According to SevenNet-l3i5 (machine-learned potential), orthorhombic ordered Sr₁.₅Ca₀.₅SnO₄ in Amm2, #38 has an average volume per atom of 15.1 Å^3/atom. At the DFT (r2SCAN) level, a Mo_W center in rhombohedral CuNb₄RuW₂ in R3̄m, #166 (substituted fraction x = 1/8) shows a unit-cell parameter a of 4.505 Å, a c lattice constant of 22.12 Å, a doped-site bond distance d_avg, averaged over the 8 nearest neighbours of 2.758 Å and a ΔV/V (per-atom volumes) of -0.090 %.